Calculated properties

At the r²SCAN level, the (001) facet of orthorhombic Mg4(CN2)N2 in Pnma shows a surface energy per unit area of 1.09 J m-2.

At the r2SCAN+rVV10 level, the (021) facet of monoclinic In15BSb16 in Cm shows a surface energy per unit area of 0.50 J m-2.

At the r2SCAN+D4 level, the (10-11) facet of hexagonal BiZr4Te3 in P-6m2 shows a surface energy per unit area of 0.97 J m-2.

At the r²SCAN level, the (130) facet of tetragonal lead hafnium oxide (PbHfO3) in I4/m shows a surface energy per unit area of 0.41 J m-2.

According to r²SCAN, the (210) facet of orthorhombic TaRu2 in Pnma has a surface energy per unit area of 2.72 J m-2.

According to r²SCAN, the (10-10) surface of MgIr2 in P63/mmc has a surface energy per unit area of 1.99 J m-2.

According to r²SCAN, the (10-11) facet of trigonal Sc2IrO6 in P321 has a surface energy per unit area of 1.15 J m-2.

At the r²SCAN level, the (110) surface of CaCu2O4 in I41/a shows a surface energy per unit area of 1.49 J m-2.

According to r²SCAN, the (001) facet of tetragonal PrHfPd6 in P4/mmm has a surface energy per unit area of 1.47 J m-2.

According to r²SCAN, the (0001) facet of hexagonal Ti2P in P-62m has a surface energy per unit area of 2.16 J m-2.

At the PBEsol level, the (103) facet of tetragonal SrAg2Au in I4/mmm shows a surface energy per unit area of 0.40 J m-2.

At the r²SCAN level, the (116) facet of tetragonal AuAsN2 in I-42d shows a surface energy per unit area of 0.26 J m-2.